Calculations on a Hf substitutional on In neighboring an O interstitial (Hf<sub>In</sub>–O<sub>i</sub>) in bixbyite indium oxide in No. 206 (charge 0, spin 1/2, on the In site with 6 O at a mean 2.19 Å, about C1 symmetry, nucleus: In with 6 O at 2.10 to 2.23 Å, 2.1 Å from the atom with the most spin) with r2SCAN on HSE06 geometries (remark: this charge is never the stable one; the isotropic part lacks core polarization) yield an A<sub>iso</sub>(¹¹⁵In) of -60.4 MHz and an anisotropic ¹¹⁵In hyperfine interaction constant b (A∥ = a + 2b) of -1.37 MHz.